{"formula": "CsNaPbTe2", "sg": "No. 119", "xc": "r²SCAN", "volume [Å³/atom]": 42.2}
{"formula": "NbCo2IrH", "sg": "No. 131", "xc": "r²SCAN", "density [g/cm³]": 12.47, "cohesive energy [eV/atom]": 5.22, "states at Fermi level [per eV per atom]": 0.25}